DFT results

compound	symmetry	case	functional	remark	result	measured
MgCd2Zn3O6	Cm	-	DFT-LDA	-	hole mass (harmonic mean over directions) 0.298 m_e	-
Sr3ReH7	P63/mmc	+3% uniaxial strain along [0001], other dimensions held	DFT (PBEsol)	-	hole mass (harmonic mean over directions) 2.348 m_e; energy relative to the unstrained cell 3.344 meV/atom; uniaxial stress, positive in tension 2.859 GPa	-
Sb3InSe2Te4	-	freestanding sheet	DFT (PBE)	-	hole mass (harmonic mean over directions) 0.544 m_e	-
rutile SnO2	P42/mnm	-	WC	-	hole mass (harmonic mean over directions) 1.419 m_e	-
BST50	P4mm	-0.8% uniaxial deformation along [110]	revPBE	doubtful	hole mass (harmonic mean over directions) 1.191 m_e	-
cubic perovskite rubidium lead trichloride	Pm-3m	1 GPa	DFT (r2SCAN)	-	hole mass (harmonic mean over directions) 0.187 m_e	-
PbHf2SiO8	Pm	-	DFT (PBEsol)	-	hole mass (harmonic mean over directions) 2.008 m_e	-
BaPbHf2O6	P4/mmm	-	r²SCAN+rVV10	doubtful	hole mass (harmonic mean over directions) 1.589 m_e	-
NaLiB2O4	I-4	-3.6% uniaxial strain along [110], other dimensions held	SCAN	-	hole mass (harmonic mean over directions) 3.823 m_e	-
ordered Mg0.5Zn0.5O	P3m1	(0001) biaxial strain, ε = +3%	DFT (PBEsol)	-	hole mass (harmonic mean over directions) 0.891 m_e; energy relative to the unstrained cell 15.96 meV/atom; mean in-plane stress, positive in tension 7.143 GPa	-
Ba3ZrTi2O9	Amm2	-	DFT-LDA	doubtful	hole mass (harmonic mean over directions) 1.388 m_e	-
cubic barium titanate	Pm-3m	(111) biaxial strain, ε = -1%	DFT-LDA	doubtful	hole mass (harmonic mean over directions) 1.103 m_e	-
Ga2CS	R3m	-	vdW-DF2	-	hole mass (harmonic mean over directions) 0.213 m_e; shear modulus (Hill average) 41.27 GPa; Young's modulus (Hill average) 100.8 GPa; elastic constant C11 159.7 GPa; elastic constant C12 33.29 GPa	-
TiO2	P3121	-	rSCAN	doubtful	hole mass (harmonic mean over directions) 1.710 m_e	TiO2 (anatase, I41/amd): hole mass = 0.8 m_e
Ge4SSe3	P-1	-	r²SCAN+rVV10	-	hole mass (harmonic mean over directions) 1.077 m_e; energy relative to the Pm order -0.572 meV/atom	-
zinc metastannate	R32	5 GPa	DFT (PBEsol)	-	hole mass (harmonic mean over directions) 1.629 m_e	-